crystal; space group; system; theory; DOS near E_F (about ±0.2 eV) [states/eV per atom]
Pd6Cd; R-3; in the Pd6In lattice; r2SCAN meta-GGA; 1.006
Mn2C; P6_3/mmc; -; TM; 0.497
In2Ga2AsSb3; P4mm; -; HSE06 hybrid DFT; 0.421
PtCoCu2Al6; P3m1; -; DFT (PBEsol); 0.238